## Ag3BiTe4 (space group C2/m), S substituting for Te (next to 4 Ag and 2 Bi), 1 in 12
DFT-HSE06 results
remark: doubtful: it includes the strain energy of another functional's geometry
substitution energy: 0.18 eV

## dicalcium stannate (space group Pbam), Zr atom occupying a Sn lattice site (ZrSn), 1-in-4 replacement
DFT-HSE06 results
substitution energy: -5.32 eV

## chalcopyrite ZnSiAs2 (space group I-42d), Au substituting for Zn, 1 in 16
PET-MAD-S 1.6 (machine-learned potential) results
substitution energy: 1.29 eV

## AlAu2Zn2 (space group P2/c), Ge atom occupying an Al lattice site (GeAl), 1-in-6 replacement
SevenNet-0 (machine-learned potential) results
remark: doubtful
substitution energy: 0.89 eV

## SSeW (space group P-6m2), Mo atom occupying a W lattice site (MoW) (next to 6 S), 1-in-8 replacement
rev-vdW-DF2 results
substitution energy: -0.24 eV

## Y3Sb2Se (space group P-3m1), S substituting for Se, 1 in 4
PET-MAD-S 1.6 (machine-learned potential) results
substitution energy: -0.23 eV

## ordered GeS1.5Se0.5 (space group Cm), Te atom occupying a Se lattice site (TeSe), 1-in-6 replacement
DFT-r2SCAN results
remark: doubtful: it includes the strain energy of another functional's geometry
substitution energy: 0.49 eV

## Ag7Cu2In3 (space group Pm), Sn atom occupying an In lattice site (SnIn) (12-fold site), 1-in-9 replacement
DFT-PBEsol results
substitution energy: 0.10 eV

## rhombohedral lithium metaniobate (space group R3c), Pt atom occupying a Li lattice site (PtLi), 1-in-14 replacement
WC results
remark: doubtful: it includes the strain energy of another functional's geometry
substitution energy: 6.91 eV

## Al4Co2NiRu (space group P4/mmm), Pd atom occupying a Ru lattice site (PdRu), 1-in-4 replacement
SevenNet-0 (machine-learned potential) results
substitution energy: -0.07 eV

## BiGaIn6 (space group P4/mmm), Cd atom occupying an In lattice site (CdIn) (next to 4 Ga and 8 In), 1-in-24 replacement
PET-MAD-S 1.6 (machine-learned potential) results
substitution energy: 0.01 eV

## Zr3Al2O (space group P4132), Cl substituting for O, 1 in 4
MACE-MPA-0 (machine-learned potential) results
substitution energy: 4.71 eV

## indium antimony telluride (space group P-3m1), Se atom occupying a Te lattice site (SeTe), 1-in-8 replacement
PET-OMAD-S (machine-learned potential) results
substitution energy: -0.18 eV

## β-tantalum heminitride, Ge atom occupying a Ta lattice site (GeTa), 1-in-18 replacement
DFT-r2SCAN results
substitution energy: 3.35 eV

## MgSiO3 post-perovskite (space group Cmcm), Lu substituting for Mg, 1 in 6
DFT-r2SCAN results
remark: doubtful
substitution energy: 2.34 eV

## ordered Ge0.6Si0.4 (space group I-4m2), Al atom occupying a Si lattice site (AlSi) (site 1 of 2), 1-in-20 replacement
r2SCAN+SOC results
remark: doubtful: it includes the strain energy of another functional's geometry
substitution energy: 0.41 eV

## Al2GaMgZn (space group I4mm), Pb atom occupying a Mg lattice site (PbMg), 1-in-5 replacement
DFT-PBEsol results
substitution energy: 0.65 eV

## ordered InAs0.2Sb0.8 (space group I-4), Sn atom occupying a Sb lattice site (SnSb), 1-in-12 replacement
DFT-PBEsol results
remark: doubtful
substitution energy: 0.73 eV

## RuIrNi2Al4 (space group R-3m), Pt substituting for Ir, 1 in 4
r2SCAN+SOC results
substitution energy: -0.03 eV

## Au3Cu2 (space group I4/mmm), Pt atom occupying a Cu lattice site (PtCu), 1-in-10 replacement
DFT-HSE06 results
remark: doubtful: it includes the strain energy of another functional's geometry
substitution energy: 0.05 eV

## RhSbS3, Ni substituting for Rh in a sheet, 1 in 8
DFT-PBEsol results
substitution energy: 0.64 eV

## ordered Sn0.25Si0.25Ge0.5 (space group P-4m2), Bi atom occupying a Ge lattice site (BiGe) (next to 4 Si), 1-in-16 replacement
DFT-HSE06 results
substitution energy: 1.30 eV

## Ga2TeS, Sn substituting for Ga (next to 1 Ga and 3 Te) in a sheet, 1 in 18
WC results
remark: doubtful: it includes the strain energy of another functional's geometry
substitution energy: 1.29 eV

## TaMoSi (space group P-62m), Re substituting for Mo, 1 in 9
DFT-PBEsol results
substitution energy: -0.20 eV

## C14 Laves phase ScTc2 (space group P63/mmc), Zr atom occupying a Sc lattice site (ZrSc), 1-in-12 replacement
DFT-PBEsol results
substitution energy: -0.12 eV

## S6Ta3Te2W (space group P1), Se atom occupying a S lattice site (SeS) (next to 2 Ta and 1 W), 1-in-24 replacement
BEEF-vdW results
remark: doubtful: it includes the strain energy of another functional's geometry
substitution energy: 0.46 eV

## MgS (space group Pmmn), Bi substituting for Mg (site 2 of 2), 1 in 24
DFT (LDA) results
remark: doubtful: it includes the strain energy of another functional's geometry
substitution energy: 3.65 eV

## Hf5Si4 (space group P41212), Zr substituting for Hf (6-fold site), 1 in 20
DFT-PBEsol results
substitution energy: -0.11 eV

## gallium orthovanadate (space group Cmcm), Ti atom occupying a vanadium lattice site (Ti_V), 1-in-6 replacement
DFT-HSE06 results
substitution energy: 1.60 eV

## Al4NP3 (space group Cm), Sn substituting for Al (site 3 of 4), 1 in 16
mBEEF results
remark: doubtful: it includes the strain energy of another functional's geometry
substitution energy: 2.72 eV

## ZrAuAl2 (space group P4/mmm), Zn substituting for Al, 1 in 16
DFT-r2SCAN results
substitution energy: 0.42 eV

## CaYAu2Ga4 (space group Amm2), Mg substituting for Ca, 1 in 4
PET-OMAD-S (machine-learned potential) results
substitution energy: 1.16 eV